r2SCAN meta-GGA gives Ni2CuAl5 (space group No. 3) a DOS near EF (about ±0.4 eV) of 0.284 states/eV per atom.
HSEsol predicts that a neutral molybdenum-site vacancy (site 3 of 5) in WMo11 (space group No. 71) (24-atom supercell) has a DOS near EF (about ±0.4 eV) of 0.529 states/eV per atom.
DFT (PBEsol) predicts that gallium replacing zinc in Pt9CuZn2 (space group No. 123) (1-in-8 replacement) has a DOS near EF (about ±0.4 eV) of 0.763 states/eV per atom.
DFT (PBEsol) gives Mn2Co8Al5In (space group No. 10) a DOS near EF (about ±0.4 eV) of 0.631 states/eV per atom, a spin polarization near the Fermi level of 38.89 %, a largest on-site spin moment of 2.821 μB and a mixing energy relative to MnCo4In3 and MnCo4Al3 in the R-3m structure of 29.64 meV/atom.
r2SCAN meta-GGA predicts that aluminum replacing indium (site 1 of 3) in Pt3In2 (space group No. 194) (1-in-16 replacement) (remark: doubtful) has a DOS near EF (about ±0.4 eV) of 0.206 states/eV per atom.
HSE06 hybrid DFT gives BaNbAs (space group No. 129) a DOS near EF (about ±0.4 eV) of 0.322 states/eV per atom.
r²SCAN+SOC predicts that diplatinum silicide (space group No. 189) has a DOS near EF (about ±0.4 eV) of 0.214 states/eV per atom.
HSE12s gives NbMo2CrN4 (space group No. 156) (remark: doubtful: the cell isn't fully relaxed) a DOS near EF (about ±0.4 eV) of 0.396 states/eV per atom.
HSE06 hybrid DFT predicts that IrRhNiAl3 (space group No. 156) has a DOS near EF (about ±0.4 eV) of 0.390 states/eV per atom.
SG4 gives a neutral Ta vacancy in Ta4CuGa (space group I422) (24-atom cell) a DOS near EF (about ±0.4 eV) of 0.797 states/eV per atom.
DFT (PBEsol) gives a neutral yttrium-on-palladium antisite defect (site 3 of 4) in YTi2Pd9 (space group No. 123) (24-atom supercell) a DOS near EF (about ±0.4 eV) of 0.452 states/eV per atom.
HSE06 hybrid DFT predicts that Zn substituting for Sn in Sc4RuRh2Sn (space group R-3m) (1 in 4) has a DOS near EF (about ±0.4 eV) of 0.385 states/eV per atom.
DFT-LDA predicts that ruthenium replacing copper (site 2 of 3) in Cu2C3S3 (space group No. 2) (doped with 25% ruthenium) has a DOS near EF (about ±0.4 eV) of 0.307 states/eV per atom.
LAK gives beta-LiPb (space group Pm-3m) a DOS near EF (about ±0.4 eV) of 0.325 states/eV per atom.
optB88-vdW predicts that a neutral In vacancy in In2Au4SbBi (space group I4/mmm) (32-atom cell) has a DOS near EF (about ±0.4 eV) of 0.419 states/eV per atom.
r2SCAN meta-GGA gives a neutral Zr-on-Ag antisite in Zr2AgAl (space group P4/mmm) (32-atom cell) a DOS near EF (about ±0.4 eV) of 0.754 states/eV per atom.